Compound & System & Method & Remark & Result \\
\hline
an O vacancy near the interface of monoclinic HfO2(001) on amorphous SiO2 & 1.5 Å into the monoclinic HfO2 from interface 1 & r²SCAN & one site in one model; a lower state of another sort isn't counted; the same calculation in HSE06 missed its lab check & Fermi level above the monoclinic HfO2 VBM at which charge states +2 and +1 have equal formation energy 2.59 eV \\
freestanding (010)-oriented nonpolar Pbcn ZrO2 thin film with a thickness of 6 cation layers & indexed in a 5.0 × 5.6 × 5.2 Å basis, double-sided H2O adsorption, 2 per side per 26 Å² cell & r2SCAN on r2SCAN+rVV10 geometries & not checked against measurements; the Pbcn crystal isn't quite a minimum; it may have no barrier to the lower form; only metastable & energy above the monoclinic bulk (space group P21/c), with H2O referenced to the free molecule at 0 K 104.7 meV per cation \\
the reaction Si3H8* + Br* → SiH3SiH2SiH2* + HBr* on Si-terminated tetragonal WSi2(112) precovered with 6.4 Br per nm² & 1.24 nm² cell & optB88-vdW//rev-vdW-DF2 & the same calculation in rev-vdW-DF2 missed its lab check on clean surfaces' barriers; the surface itself rearranges; the layer rearranges into a lower form than its reference; the layer has a lower arrangement that the search missed; the barrier may be too high, as the path starts above the reactants' lowest state; the layer rearranges into a higher form than its reference, and a lower one may exist & activation barrier for the back reaction starting from separately adsorbed products 0.80 eV \\
gaseous SiF3(OSiMe3) & name: trifluoro(trimethylsiloxy)silane & binary-encounter-Bethe (BEB) theory on Hartree-Fock orbitals with an ωB97M-V threshold & this method missed its lab check & maximum total electron ionization cross section σ_max 16.8 Å² \\